Simulation summary

Crystal	Case	Theory	Remark	IR intensity per cell with the field normal to the surface [km/mol]
bare (110)-oriented Mo	band of the symmetric C-H stretch of CH3 bonded to three Mo (one mode per cell) at the reacting site after the step GaMe3 → GaMe2* + Me*, 1.1 nm² cell	PBEsol	not checked against measurements; the product may have lower forms	0.6